First-principles data

crystal  system  functional  remark  result
clean TiN(100) surface  inhibitor layer of hexamethyldisilazane (bound by SiMe3(NHSiMe3) → Si2C6H18N* + ½ H2), 1.78 nm² cell  RPBE//r²SCAN+rVV10  r2SCAN+rVV10 missed its lab check on layers' densities and losses; its electronic state is in doubt  saturation coverage, until sites run out or further molecules gain over 0.5 eV less than the first 1.7 molecules per nm²
CH₃C(CH₃)O + O → CH₃C(CH₂)O + OH reaction with all species adsorbed on Mo(110)  -  harmonic transition-state theory on RPBE//rev-vdW-DF2  -  common logarithm of the rate constant of the forward reaction in s⁻¹ per site, at 200 °C and unit coverages -1.0; common logarithm of the rate constant of the forward reaction in s⁻¹ per site, at 300 °C and unit coverages 1.4; common logarithm of the rate constant of the forward reaction in s⁻¹ per site, at 400 °C and unit coverages 3.1; log10 of the reverse rate constant in s⁻¹ at 300 °C, per site at unit coverages 6.3